Relaxed structures from a DFT study of these cases:
- MoO2Cl2 adsorbed on a full inhibitor layer of methanesulfonic acid (bound by MeSO3H → CH3SO3* + ½ H2; 5.6 per nm²) on bare TiN(100)
- the reaction [CH3O3S]* + MoO2Cl2 → Cl* + [CH3O3S]MoO2Cl* at a full inhibitor layer of methanesulfonic acid (bound by MeSO3H → CH3SO3* + ½ H2; 5.6 per nm²) on bare TiN(100)
- the reaction MoO2Cl2 → MoO2Cl* + Cl* at a full inhibitor layer of methanesulfonic acid (bound by MeSO3H → CH3SO3* + ½ H2; 5.6 per nm²) on bare TiN(100)
- MoO2Cl2 adsorbed on a full inhibitor layer of methanesulfonic acid (bound by MeSO3H → CH3SO3* + ½ H2; 5.6 per nm²), less one molecule per cell, on bare TiN(100)

They can include metastable forms and reference structures, such as a clean host or a free molecule. Learned potentials proposed many of the starting structures, and made any amorphous part.

A slab (C10Cl2H30MoN80O32S10Ti80), relaxed in r2SCAN+rVV10 with the first 80 atoms held:
245
Lattice="13.3585 0 0 0 13.3585 0 0 0 27.5" pbc="T T F"
N 0 0 6
N 6.679 0 6
Ti 4.676 0.668 6
Ti 11.355 0.668 6
N 2.672 1.336 6
N 9.351 1.336 6
Ti 0.668 2.004 6
Ti 7.347 2.004 6
N 5.343 2.672 6
N 12.023 2.672 6
Ti 3.34 3.34 6
Ti 10.019 3.34 6
N 1.336 4.008 6
N 8.015 4.008 6
Ti 6.011 4.676 6
Ti 12.691 4.676 6
N 4.008 5.343 6
N 10.687 5.343 6
Ti 2.004 6.011 6
Ti 8.683 6.011 6
N 0 6.679 6
N 6.679 6.679 6
Ti 4.676 7.347 6
Ti 11.355 7.347 6
N 2.672 8.015 6
N 9.351 8.015 6
Ti 0.668 8.683 6
Ti 7.347 8.683 6
N 5.343 9.351 6
N 12.023 9.351 6
Ti 3.34 10.019 6
Ti 10.019 10.019 6
N 1.336 10.687 6
N 8.015 10.687 6
Ti 6.011 11.355 6
Ti 12.691 11.355 6
N 4.008 12.023 6
N 10.687 12.023 6
Ti 2.004 12.691 6
Ti 8.683 12.691 6
Ti 0 0 8.112
Ti 6.679 0 8.112
N 4.676 0.668 8.112
N 11.355 0.668 8.112
Ti 2.672 1.336 8.112
Ti 9.351 1.336 8.112
N 0.668 2.004 8.112
N 7.347 2.004 8.112
Ti 5.343 2.672 8.112
Ti 12.023 2.672 8.112
N 3.34 3.34 8.112
N 10.019 3.34 8.112
Ti 1.336 4.008 8.112
Ti 8.015 4.008 8.112
N 6.011 4.676 8.112
N 12.691 4.676 8.112
Ti 4.008 5.343 8.112
Ti 10.687 5.343 8.112
N 2.004 6.011 8.112
N 8.683 6.011 8.112
Ti 0 6.679 8.112
Ti 6.679 6.679 8.112
N 4.676 7.347 8.112
N 11.355 7.347 8.112
Ti 2.672 8.015 8.112
Ti 9.351 8.015 8.112
N 0.668 8.683 8.112
N 7.347 8.683 8.112
Ti 5.343 9.351 8.112
Ti 12.023 9.351 8.112
N 3.34 10.019 8.112
N 10.019 10.019 8.112
Ti 1.336 10.687 8.112
Ti 8.015 10.687 8.112
N 6.011 11.355 8.112
N 12.691 11.355 8.112
Ti 4.008 12.023 8.112
Ti 10.687 12.023 8.112
N 2.004 12.691 8.112
N 8.683 12.691 8.112
Ti 4.677 0.665 10.224
Ti 11.353 0.671 10.226
Ti 0.67 2.001 10.224
Ti 7.345 2.006 10.226
Ti 3.338 3.343 10.227
Ti 10.02 3.336 10.223
Ti 6.013 4.673 10.224
Ti 12.689 4.679 10.227
Ti 2.006 6.009 10.224
Ti 8.682 6.015 10.227
Ti 11.356 7.345 10.225
Ti 4.674 7.351 10.226
Ti 0.666 8.686 10.227
Ti 7.349 8.681 10.224
Ti 3.341 10.016 10.224
Ti 10.018 10.022 10.227
Ti 6.01 11.358 10.227
Ti 12.692 11.351 10.224
Ti 2.002 12.694 10.226
Ti 8.684 12.688 10.224
N 6.681 0.001 10.258
N 13.356 -0.001 10.257
N 2.674 1.337 10.257
N 9.349 1.335 10.257
N 5.341 2.671 10.257
N 12.025 2.673 10.257
N 1.334 4.007 10.257
N 8.017 4.009 10.256
N 4.01 5.345 10.258
N 10.685 5.343 10.257
N 0.002 6.68 10.257
N 6.678 6.679 10.257
N 2.67 8.015 10.257
N 9.353 8.016 10.258
N 12.021 9.35 10.258
N 5.345 9.352 10.258
N 1.338 10.688 10.257
N 8.013 10.686 10.258
N 4.006 12.022 10.258
N 10.689 12.024 10.257
N 4.684 0.651 12.289
N 11.345 0.687 12.293
N 0.676 1.987 12.288
N 7.337 2.022 12.292
N 10.027 3.321 12.285
N 3.33 3.359 12.294
N 6.02 4.659 12.288
N 12.682 4.694 12.294
N 2.013 5.994 12.288
N 8.674 6.03 12.294
N 11.363 7.329 12.29
N 4.667 7.367 12.293
N 0.659 8.702 12.294
N 7.357 8.666 12.288
N 3.348 10.002 12.289
N 10.01 10.038 12.294
N 12.699 11.337 12.288
N 6.002 11.374 12.294
N 1.994 12.71 12.293
N 8.692 12.673 12.287
Ti 6.681 0.002 12.371
Ti 13.356 -0.001 12.368
Ti 2.674 1.338 12.369
Ti 9.349 1.335 12.371
Ti 5.341 2.671 12.369
Ti 12.025 2.673 12.368
Ti 1.334 4.007 12.368
Ti 8.016 4.007 12.367
Ti 4.01 5.345 12.37
Ti 10.684 5.341 12.368
Ti 0.003 6.68 12.368
Ti 6.678 6.678 12.37
Ti 2.671 8.015 12.368
Ti 9.354 8.017 12.373
Ti 12.021 9.349 12.372
Ti 5.346 9.353 12.372
Ti 1.337 10.688 12.37
Ti 8.013 10.686 12.372
Ti 4.004 12.022 12.37
Ti 10.689 12.023 12.369
O 6.93 0.114 14.385
O 9.108 1.204 14.385
O 2.922 1.452 14.388
O 5.102 2.542 14.388
O 12.274 2.788 14.386
O 1.096 3.875 14.388
O 8.261 4.111 14.383
O 10.441 5.197 14.381
O 4.261 5.46 14.389
O 6.44 6.551 14.387
O 0.259 6.793 14.386
O 2.437 7.884 14.387
O 9.599 8.136 14.39
O 11.785 9.213 14.389
O 5.598 9.466 14.385
O 7.779 10.556 14.388
O 1.58 10.801 14.389
O 3.758 11.893 14.388
O 10.934 12.135 14.386
O 13.115 13.228 14.382
S 7.957 0.783 15.242
S 3.952 2.118 15.242
S 13.303 3.453 15.241
S 9.286 4.785 15.237
S 5.288 6.133 15.242
S 1.285 7.464 15.241
S 6.621 10.143 15.241
S 2.607 11.472 15.242
S 11.958 12.819 15.236
S 10.649 8.761 15.251
H 11.649 6.682 15.714
H 4.977 0.069 15.787
H 0.966 1.401 15.789
H 10.314 2.741 15.8
H 6.315 4.087 15.8
H 2.305 5.414 15.796
H 7.652 8.106 15.823
H 3.636 9.425 15.795
H 12.96 10.769 15.826
H 8.982 12.094 15.809
O 11.419 0.543 16.007
O 7.419 1.858 16.025
O 3.417 3.188 16.035
O 12.769 4.522 16.033
O 8.749 5.861 16.016
O 4.752 7.206 16.028
O 0.75 8.536 16.029
O 6.077 11.223 16.012
O 2.071 12.542 16.032
O 10.137 9.809 16.09
C 4.559 0.903 16.344
C 0.55 2.238 16.344
C 9.893 3.579 16.349
C 1.888 6.252 16.349
C 11.263 7.509 16.302
C 3.217 10.262 16.349
C 5.893 4.923 16.352
C 7.228 8.949 16.362
C 12.549 11.621 16.362
C 8.56 12.935 16.354
H 3.708 0.584 16.941
H 5.322 1.392 16.945
H 13.058 1.922 16.943
H 1.314 2.727 16.942
H 9.043 3.265 16.95
H 10.654 4.076 16.946
H 5.041 4.606 16.947
H 1.036 5.939 16.946
H 2.652 6.742 16.948
H 10.424 7.199 16.92
H 12.052 7.971 16.889
H 3.982 10.755 16.944
H 9.319 0.067 16.958
H 6.653 5.417 16.953
H 6.381 8.638 16.969
H 7.987 9.452 16.955
H 2.369 9.946 16.951
H 11.687 11.33 16.956
H 13.31 12.112 16.963
H 7.712 12.619 16.955
O 9.424 11.122 18.722
O 9.231 8.38 18.874
Cl 12.262 9.558 19.228
Mo 10.015 9.741 19.487
Cl 9.601 9.894 21.702

A slab (C10Cl2H30MoN80O32S10Ti80), relaxed in r2SCAN+rVV10 with the first 80 atoms held:
245
Lattice="13.3585 0 0 0 13.3585 0 0 0 27.5" pbc="T T F"
N 0 0 6
N 6.679 0 6
Ti 4.676 0.668 6
Ti 11.355 0.668 6
N 2.672 1.336 6
N 9.351 1.336 6
Ti 0.668 2.004 6
Ti 7.347 2.004 6
N 5.343 2.672 6
N 12.023 2.672 6
Ti 3.34 3.34 6
Ti 10.019 3.34 6
N 1.336 4.008 6
N 8.015 4.008 6
Ti 6.011 4.676 6
Ti 12.691 4.676 6
N 4.008 5.343 6
N 10.687 5.343 6
Ti 2.004 6.011 6
Ti 8.683 6.011 6
N 0 6.679 6
N 6.679 6.679 6
Ti 4.676 7.347 6
Ti 11.355 7.347 6
N 2.672 8.015 6
N 9.351 8.015 6
Ti 0.668 8.683 6
Ti 7.347 8.683 6
N 5.343 9.351 6
N 12.023 9.351 6
Ti 3.34 10.019 6
Ti 10.019 10.019 6
N 1.336 10.687 6
N 8.015 10.687 6
Ti 6.011 11.355 6
Ti 12.691 11.355 6
N 4.008 12.023 6
N 10.687 12.023 6
Ti 2.004 12.691 6
Ti 8.683 12.691 6
Ti 0 0 8.112
Ti 6.679 0 8.112
N 4.676 0.668 8.112
N 11.355 0.668 8.112
Ti 2.672 1.336 8.112
Ti 9.351 1.336 8.112
N 0.668 2.004 8.112
N 7.347 2.004 8.112
Ti 5.343 2.672 8.112
Ti 12.023 2.672 8.112
N 3.34 3.34 8.112
N 10.019 3.34 8.112
Ti 1.336 4.008 8.112
Ti 8.015 4.008 8.112
N 6.011 4.676 8.112
N 12.691 4.676 8.112
Ti 4.008 5.343 8.112
Ti 10.687 5.343 8.112
N 2.004 6.011 8.112
N 8.683 6.011 8.112
Ti 0 6.679 8.112
Ti 6.679 6.679 8.112
N 4.676 7.347 8.112
N 11.355 7.347 8.112
Ti 2.672 8.015 8.112
Ti 9.351 8.015 8.112
N 0.668 8.683 8.112
N 7.347 8.683 8.112
Ti 5.343 9.351 8.112
Ti 12.023 9.351 8.112
N 3.34 10.019 8.112
N 10.019 10.019 8.112
Ti 1.336 10.687 8.112
Ti 8.015 10.687 8.112
N 6.011 11.355 8.112
N 12.691 11.355 8.112
Ti 4.008 12.023 8.112
Ti 10.687 12.023 8.112
N 2.004 12.691 8.112
N 8.683 12.691 8.112
Ti 4.677 0.664 10.224
Ti 11.353 0.671 10.227
Ti 0.669 2 10.224
Ti 7.346 2.006 10.226
Ti 3.337 3.343 10.225
Ti 10.02 3.336 10.224
Ti 6.013 4.672 10.223
Ti 12.689 4.679 10.226
Ti 2.005 6.009 10.223
Ti 8.682 6.015 10.227
Ti 11.357 7.344 10.224
Ti 4.674 7.351 10.227
Ti 0.667 8.687 10.227
Ti 7.348 8.681 10.226
Ti 3.342 10.016 10.225
Ti 10.017 10.023 10.227
Ti 6.01 11.358 10.227
Ti 12.693 11.352 10.224
Ti 2.002 12.693 10.227
Ti 8.684 12.687 10.225
N 6.681 0.001 10.257
N 13.357 -0.001 10.258
N 2.673 1.336 10.257
N 9.349 1.335 10.258
N 5.342 2.671 10.256
N 12.024 2.673 10.257
N 1.334 4.007 10.257
N 8.017 4.008 10.257
N 4.009 5.344 10.256
N 10.685 5.343 10.257
N 0.002 6.681 10.258
N 6.678 6.679 10.257
N 2.67 8.015 10.258
N 9.352 8.016 10.258
N 5.345 9.352 10.259
N 12.021 9.351 10.257
N 1.338 10.688 10.258
N 8.014 10.686 10.259
N 4.006 12.022 10.258
N 10.688 12.024 10.258
N 4.684 0.651 12.287
N 11.345 0.687 12.294
N 0.676 1.986 12.288
N 7.337 2.022 12.293
N 10.027 3.322 12.287
N 3.329 3.359 12.29
N 6.019 4.657 12.284
N 12.681 4.695 12.293
N 2.012 5.994 12.287
N 8.674 6.03 12.293
N 11.365 7.33 12.287
N 4.666 7.366 12.293
N 0.659 8.702 12.293
N 7.356 8.665 12.292
N 3.349 10.002 12.289
N 10.01 10.038 12.294
N 12.7 11.338 12.289
N 6.002 11.374 12.293
N 1.995 12.71 12.295
N 8.691 12.673 12.289
Ti 6.68 0 12.37
Ti 13.356 -0.001 12.37
Ti 2.673 1.337 12.367
Ti 9.348 1.335 12.369
Ti 5.342 2.671 12.367
Ti 12.024 2.673 12.369
Ti 1.333 4.007 12.368
Ti 8.017 4.008 12.368
Ti 4.007 5.342 12.366
Ti 10.685 5.342 12.369
Ti 0.002 6.68 12.37
Ti 6.676 6.677 12.367
Ti 2.671 8.015 12.37
Ti 9.355 8.017 12.368
Ti 5.346 9.353 12.374
Ti 12.024 9.351 12.367
Ti 1.34 10.689 12.373
Ti 8.012 10.686 12.374
Ti 4.007 12.022 12.372
Ti 10.688 12.023 12.37
O 6.925 0.108 14.391
O 9.103 1.204 14.386
O 2.919 1.456 14.383
O 5.099 2.547 14.383
O 12.273 2.787 14.388
O 1.093 3.878 14.387
O 8.265 4.121 14.387
O 10.446 5.209 14.388
O 4.251 5.444 14.382
O 6.431 6.529 14.38
O 0.252 6.794 14.388
O 2.43 7.885 14.386
O 9.616 8.128 14.384
O 11.793 9.22 14.386
O 5.587 9.482 14.391
O 7.771 10.562 14.392
O 1.594 10.803 14.389
O 3.777 11.889 14.393
O 10.935 12.137 14.389
O 13.114 13.228 14.389
S 7.95 0.788 15.241
S 3.945 2.129 15.236
S 13.301 3.455 15.242
S 9.294 4.787 15.241
S 5.275 6.121 15.235
S 1.278 7.467 15.242
S 10.64 8.8 15.24
S 2.621 11.471 15.246
S 11.962 12.807 15.243
S 6.644 10.093 15.255
H 7.655 8.012 15.663
H 4.97 0.082 15.802
H 0.969 1.406 15.79
H 10.317 2.736 15.791
H 6.303 4.08 15.808
H 2.305 5.422 15.802
H 11.658 6.75 15.799
H 3.642 9.422 15.811
H 12.989 10.76 15.797
H 8.967 12.099 15.819
O 11.425 0.52 16.031
O 7.41 1.865 16.019
O 3.408 3.202 16.021
O 12.766 4.525 16.034
O 8.759 5.858 16.032
O 4.736 7.199 16.009
O 0.742 8.541 16.027
O 10.104 9.874 16.025
O 2.083 12.547 16.028
O 6.136 11.126 16.117
C 4.547 0.923 16.347
C 0.55 2.241 16.346
C 9.899 3.573 16.346
C 7.268 8.822 16.273
C 5.882 4.921 16.354
C 1.883 6.259 16.353
C 11.24 7.589 16.35
C 3.225 10.264 16.358
C 12.572 11.598 16.351
C 8.55 12.945 16.36
H 3.693 0.608 16.941
H 5.305 1.417 16.95
H 13.057 1.923 16.943
H 1.312 2.731 16.946
H 9.048 3.257 16.944
H 10.663 4.062 16.945
H 6.644 5.422 16.946
H 1.03 5.942 16.948
H 10.384 7.276 16.944
H 6.435 8.493 16.889
H 8.06 9.274 16.865
H 13.337 12.091 16.945
H 9.31 0.08 16.961
H 5.033 4.61 16.957
H 2.643 6.753 16.954
H 12 8.079 16.953
H 2.377 9.955 16.964
H 3.991 10.756 16.952
H 11.723 11.283 16.953
H 7.694 12.64 16.956
O 5.419 9.395 18.922
Cl 8.395 10.717 19.212
Cl 5.209 12.629 19.202
Mo 6.189 10.658 19.727
O 6.027 10.393 21.376

A slab (C9Cl2H27MoN80O29S9Ti80), relaxed in r2SCAN+rVV10 with the first 80 atoms held:
237
Lattice="13.3585 0 0 0 13.3585 0 0 0 25" pbc="T T F"
N 0 0 6
N 6.679 0 6
Ti 4.676 0.668 6
Ti 11.355 0.668 6
N 2.672 1.336 6
N 9.351 1.336 6
Ti 0.668 2.004 6
Ti 7.347 2.004 6
N 5.343 2.672 6
N 12.023 2.672 6
Ti 3.34 3.34 6
Ti 10.019 3.34 6
N 1.336 4.008 6
N 8.015 4.008 6
Ti 6.011 4.676 6
Ti 12.691 4.676 6
N 4.008 5.343 6
N 10.687 5.343 6
Ti 2.004 6.011 6
Ti 8.683 6.011 6
N 0 6.679 6
N 6.679 6.679 6
Ti 4.676 7.347 6
Ti 11.355 7.347 6
N 2.672 8.015 6
N 9.351 8.015 6
Ti 0.668 8.683 6
Ti 7.347 8.683 6
N 5.343 9.351 6
N 12.023 9.351 6
Ti 3.34 10.019 6
Ti 10.019 10.019 6
N 1.336 10.687 6
N 8.015 10.687 6
Ti 6.011 11.355 6
Ti 12.691 11.355 6
N 4.008 12.023 6
N 10.687 12.023 6
Ti 2.004 12.691 6
Ti 8.683 12.691 6
Ti 0 0 8.112
Ti 6.679 0 8.112
N 4.676 0.668 8.112
N 11.355 0.668 8.112
Ti 2.672 1.336 8.112
Ti 9.351 1.336 8.112
N 0.668 2.004 8.112
N 7.347 2.004 8.112
Ti 5.343 2.672 8.112
Ti 12.023 2.672 8.112
N 3.34 3.34 8.112
N 10.019 3.34 8.112
Ti 1.336 4.008 8.112
Ti 8.015 4.008 8.112
N 6.011 4.676 8.112
N 12.691 4.676 8.112
Ti 4.008 5.343 8.112
Ti 10.687 5.343 8.112
N 2.004 6.011 8.112
N 8.683 6.011 8.112
Ti 0 6.679 8.112
Ti 6.679 6.679 8.112
N 4.676 7.347 8.112
N 11.355 7.347 8.112
Ti 2.672 8.015 8.112
Ti 9.351 8.015 8.112
N 0.668 8.683 8.112
N 7.347 8.683 8.112
Ti 5.343 9.351 8.112
Ti 12.023 9.351 8.112
N 3.34 10.019 8.112
N 10.019 10.019 8.112
Ti 1.336 10.687 8.112
Ti 8.015 10.687 8.112
N 6.011 11.355 8.112
N 12.691 11.355 8.112
Ti 4.008 12.023 8.112
Ti 10.687 12.023 8.112
N 2.004 12.691 8.112
N 8.683 12.691 8.112
Ti 4.678 0.667 10.222
Ti 11.35 0.67 10.228
Ti 0.669 1.999 10.223
Ti 7.345 1.999 10.223
Ti 3.338 3.346 10.225
Ti 10.019 3.335 10.225
Ti 6.014 4.674 10.227
Ti 12.694 4.681 10.222
N 10.683 5.338 10.246
Ti 2.007 6.008 10.22
Ti 8.684 6.04 10.238
Ti 11.326 7.341 10.221
Ti 4.671 7.355 10.233
N 9.352 8.017 10.25
Ti 0.683 8.677 10.219
Ti 7.37 8.67 10.239
N 12.02 9.352 10.24
Ti 3.337 10.018 10.221
Ti 9.992 10.005 10.239
Ti 6.019 11.353 10.234
Ti 12.693 11.372 10.219
Ti 2.004 12.696 10.223
Ti 8.692 12.683 10.232
N 13.357 0.004 10.253
N 2.675 1.339 10.256
N 9.349 1.333 10.257
N 5.343 2.673 10.256
N 12.025 2.673 10.258
N 1.334 4.007 10.256
N 8.018 4.013 10.255
N 4.01 5.347 10.256
N 6.674 6.679 10.264
N 13.352 6.682 10.252
N 2.672 8.014 10.258
N 5.35 9.351 10.262
N 1.335 10.689 10.252
N 8.011 10.684 10.267
N 4.01 12.022 10.254
N 10.687 12.015 10.267
N 6.683 13.356 10.258
Ti 12.021 9.352 12.221
N 4.686 0.653 12.286
N 11.344 0.681 12.3
N 0.68 1.99 12.285
N 7.338 2.022 12.287
N 10.027 3.319 12.283
N 3.331 3.36 12.288
Ti 8.013 4.001 12.332
N 6.02 4.66 12.294
N 12.682 4.694 12.284
Ti 10.686 5.344 12.32
N 2.005 5.998 12.283
N 8.675 6.02 12.305
N 4.659 7.369 12.301
N 11.355 7.354 12.312
N 0.647 8.706 12.288
N 7.363 8.659 12.301
N 3.341 10.003 12.286
N 12.701 11.334 12.288
N 6.004 11.375 12.296
N 1.996 12.715 12.284
N 8.696 12.667 12.299
Ti 6.683 0.004 12.366
Ti 13.355 0 12.36
Ti 2.676 1.341 12.367
Ti 9.355 1.333 12.365
Ti 5.343 2.673 12.366
Ti 12.028 2.675 12.371
Ti 1.332 4.011 12.371
Ti 4.007 5.347 12.366
Ti 6.678 6.678 12.373
Ti 13.352 6.674 12.358
Ti 2.651 8.015 12.376
Ti 5.323 9.355 12.362
N 10.029 10.021 12.352
Ti 1.339 10.695 12.359
Ti 8.017 10.675 12.378
Ti 4.01 12.028 12.358
Ti 10.695 12.016 12.387
Ti 9.371 8.009 12.675
O 6.924 0.15 14.387
O 9.109 1.226 14.388
O 2.935 1.465 14.385
O 5.111 2.559 14.385
O 12.293 2.786 14.386
O 1.11 3.884 14.389
O 8.282 4.084 14.412
O 10.514 5.119 14.379
O 4.235 5.444 14.39
O 6.408 6.561 14.414
O 0.184 6.756 14.35
O 2.339 7.902 14.392
O 5.519 9.52 14.372
O 7.736 10.537 14.431
O 1.569 10.864 14.378
O 3.773 11.894 14.375
O 10.987 12.082 14.426
O 13.125 13.251 14.377
O 9.496 7.957 14.47
S 7.955 0.81 15.24
S 3.958 2.14 15.24
S 13.329 3.437 15.248
S 9.367 4.695 15.192
S 5.241 6.132 15.249
S 1.12 7.557 15.193
S 6.525 10.208 15.235
S 2.62 11.492 15.229
S 11.984 12.837 15.248
H 4.971 0.09 15.8
H 1.012 1.378 15.754
H 6.311 4.114 15.831
O 0.482 8.695 15.786
H 3.577 9.402 15.764
H 8.964 12.118 15.764
H 10.336 2.686 15.877
H 7.347 8.132 15.889
O 11.401 0.569 15.976
O 7.431 1.882 16.038
O 3.421 3.213 16.026
H 2.146 5.613 15.988
O 8.84 5.836 15.978
O 4.67 7.197 16.022
H 12.967 10.808 15.955
O 5.999 11.324 15.964
O 2.132 12.572 16.038
O 12.798 4.481 16.071
C 0.59 2.202 16.322
Mo 9.957 7.61 16.296
C 3.169 10.24 16.324
C 8.554 12.946 16.335
C 4.567 0.935 16.35
C 9.926 3.556 16.386
C 5.875 4.948 16.375
O 11.501 7.045 16.435
C 6.984 9.012 16.418
C 12.663 11.74 16.425
C 1.679 6.481 16.452
Cl 10.191 9.869 16.696
H 0.165 12.26 16.839
H 9.323 0.06 16.94
H 5.341 1.426 16.934
H 13.101 1.874 16.919
H 1.35 2.687 16.928
H 2.289 9.939 16.889
H 7.704 12.622 16.931
H 3.723 0.631 16.963
H 9.061 3.291 16.989
H 10.694 4.076 16.956
H 5.037 4.619 16.983
H 6.624 5.468 16.971
H 0.801 6.198 17.026
H 2.404 7.038 17.042
H 6.084 8.745 16.965
H 3.923 10.695 16.962
H 7.724 9.463 17.071
H 11.904 11.569 17.18
Cl 8.993 7.352 18.417

A slab (C9Cl2H27MoN80O29S9Ti80, net moment 0.9 μB), relaxed in r2SCAN+rVV10 with the first 80 atoms held:
237
Lattice="13.3585 0 0 0 13.3585 0 0 0 25" pbc="T T F"
N 0 0 6
N 6.679 0 6
Ti 4.676 0.668 6
Ti 11.355 0.668 6
N 2.672 1.336 6
N 9.351 1.336 6
Ti 0.668 2.004 6
Ti 7.347 2.004 6
N 5.343 2.672 6
N 12.023 2.672 6
Ti 3.34 3.34 6
Ti 10.019 3.34 6
N 1.336 4.008 6
N 8.015 4.008 6
Ti 6.011 4.676 6
Ti 12.691 4.676 6
N 4.008 5.343 6
N 10.687 5.343 6
Ti 2.004 6.011 6
Ti 8.683 6.011 6
N 0 6.679 6
N 6.679 6.679 6
Ti 4.676 7.347 6
Ti 11.355 7.347 6
N 2.672 8.015 6
N 9.351 8.015 6
Ti 0.668 8.683 6
Ti 7.347 8.683 6
N 5.343 9.351 6
N 12.023 9.351 6
Ti 3.34 10.019 6
Ti 10.019 10.019 6
N 1.336 10.687 6
N 8.015 10.687 6
Ti 6.011 11.355 6
Ti 12.691 11.355 6
N 4.008 12.023 6
N 10.687 12.023 6
Ti 2.004 12.691 6
Ti 8.683 12.691 6
Ti 0 0 8.112
Ti 6.679 0 8.112
N 4.676 0.668 8.112
N 11.355 0.668 8.112
Ti 2.672 1.336 8.112
Ti 9.351 1.336 8.112
N 0.668 2.004 8.112
N 7.347 2.004 8.112
Ti 5.343 2.672 8.112
Ti 12.023 2.672 8.112
N 3.34 3.34 8.112
N 10.019 3.34 8.112
Ti 1.336 4.008 8.112
Ti 8.015 4.008 8.112
N 6.011 4.676 8.112
N 12.691 4.676 8.112
Ti 4.008 5.343 8.112
Ti 10.687 5.343 8.112
N 2.004 6.011 8.112
N 8.683 6.011 8.112
Ti 0 6.679 8.112
Ti 6.679 6.679 8.112
N 4.676 7.347 8.112
N 11.355 7.347 8.112
Ti 2.672 8.015 8.112
Ti 9.351 8.015 8.112
N 0.668 8.683 8.112
N 7.347 8.683 8.112
Ti 5.343 9.351 8.112
Ti 12.023 9.351 8.112
N 3.34 10.019 8.112
N 10.019 10.019 8.112
Ti 1.336 10.687 8.112
Ti 8.015 10.687 8.112
N 6.011 11.355 8.112
N 12.691 11.355 8.112
Ti 4.008 12.023 8.112
Ti 10.687 12.023 8.112
N 2.004 12.691 8.112
N 8.683 12.691 8.112
Ti 4.678 0.667 10.222
Ti 11.35 0.669 10.227
Ti 0.669 1.998 10.223
Ti 7.345 2 10.223
Ti 3.338 3.346 10.224
Ti 10.019 3.335 10.226
Ti 6.015 4.674 10.228
Ti 12.695 4.68 10.221
N 10.683 5.338 10.244
Ti 2.007 6.009 10.22
Ti 8.684 6.04 10.235
Ti 11.324 7.342 10.222
Ti 4.67 7.355 10.232
N 9.352 8.017 10.248
Ti 0.683 8.676 10.218
Ti 7.372 8.669 10.24
N 12.02 9.352 10.239
Ti 3.337 10.018 10.221
Ti 9.992 10.005 10.235
Ti 6.018 11.353 10.234
Ti 12.693 11.372 10.22
Ti 2.005 12.696 10.222
Ti 8.692 12.682 10.233
N 13.357 0.004 10.252
N 2.675 1.339 10.256
N 9.35 1.333 10.256
N 5.343 2.673 10.255
N 12.024 2.672 10.257
N 1.334 4.006 10.256
N 8.017 4.014 10.256
N 4.01 5.347 10.256
N 6.674 6.679 10.263
N 13.351 6.682 10.253
N 2.672 8.014 10.258
N 5.35 9.35 10.262
N 1.335 10.689 10.252
N 8.011 10.684 10.265
N 4.01 12.022 10.255
N 10.686 12.014 10.268
N 6.683 13.355 10.257
Ti 12.019 9.35 12.221
N 4.686 0.652 12.286
N 11.344 0.679 12.301
N 0.68 1.989 12.284
N 7.339 2.024 12.289
N 10.027 3.319 12.286
N 3.331 3.36 12.287
Ti 8.012 3.995 12.33
N 6.021 4.66 12.295
N 12.682 4.694 12.284
Ti 10.686 5.345 12.315
N 2.005 5.998 12.285
N 8.678 6.029 12.3
N 4.66 7.369 12.3
N 11.351 7.354 12.317
N 0.646 8.706 12.287
N 7.366 8.658 12.302
N 3.341 10.003 12.286
N 10.026 10.011 12.348
N 12.7 11.333 12.289
N 6.004 11.375 12.295
N 1.996 12.715 12.284
N 8.697 12.666 12.3
Ti 6.684 0.004 12.365
Ti 2.675 1.341 12.367
Ti 9.355 1.332 12.364
Ti 5.342 2.674 12.366
Ti 12.028 2.673 12.37
Ti 1.332 4.011 12.371
Ti 4.008 5.347 12.366
Ti 6.68 6.68 12.372
Ti 13.353 6.673 12.358
Ti 2.65 8.014 12.376
Ti 5.321 9.355 12.363
Ti 1.339 10.694 12.359
Ti 8.018 10.672 12.375
Ti 4.01 12.029 12.359
Ti 10.697 12.022 12.387
Ti 13.356 13.357 12.36
Ti 9.372 8.009 12.708
O 6.924 0.149 14.387
O 9.108 1.226 14.389
O 2.935 1.465 14.386
O 5.111 2.558 14.386
O 12.294 2.785 14.386
O 1.111 3.884 14.389
O 8.282 4.093 14.417
O 10.516 5.123 14.384
O 4.238 5.446 14.39
O 6.412 6.561 14.414
O 0.18 6.758 14.353
O 2.336 7.903 14.393
O 5.522 9.517 14.372
O 7.738 10.538 14.43
O 1.568 10.862 14.38
O 3.772 11.893 14.376
O 10.988 12.082 14.428
O 13.126 13.251 14.378
O 9.481 7.952 14.487
S 7.954 0.808 15.24
S 3.958 2.14 15.24
S 13.331 3.435 15.248
S 9.374 4.689 15.197
S 5.245 6.133 15.249
S 1.12 7.554 15.195
S 6.527 10.207 15.234
S 2.62 11.49 15.23
S 11.985 12.839 15.248
H 4.971 0.09 15.801
H 1.015 1.376 15.754
H 6.31 4.113 15.832
O 0.482 8.69 15.795
H 3.579 9.401 15.765
H 8.964 12.116 15.763
H 10.339 2.673 15.865
H 7.356 8.135 15.891
O 11.402 0.571 15.977
O 7.432 1.88 16.039
O 3.422 3.214 16.025
H 2.15 5.608 15.98
O 8.853 5.826 15.999
O 4.675 7.2 16.021
H 12.969 10.811 15.959
O 6 11.323 15.963
O 2.132 12.57 16.039
O 12.8 4.478 16.072
C 0.592 2.2 16.322
Mo 9.973 7.587 16.328
C 3.171 10.238 16.325
C 8.554 12.943 16.335
C 4.566 0.935 16.351
C 9.933 3.541 16.381
C 5.876 4.949 16.375
C 1.685 6.474 16.449
C 6.99 9.014 16.419
C 12.664 11.743 16.427
O 11.514 7.021 16.487
Cl 10.206 9.854 16.677
H 0.165 12.264 16.841
H 9.324 0.058 16.939
H 5.34 1.426 16.936
H 13.103 1.872 16.919
H 1.352 2.686 16.928
H 2.291 9.937 16.89
H 7.705 12.62 16.932
H 3.721 0.632 16.963
H 9.069 3.273 16.984
H 10.704 4.054 16.952
H 5.036 4.621 16.982
H 6.624 5.467 16.973
H 0.81 6.187 17.027
H 2.412 7.029 17.037
H 6.091 8.748 16.968
H 3.924 10.694 16.963
H 7.73 9.469 17.069
H 11.904 11.573 17.183
Cl 8.997 7.364 18.442
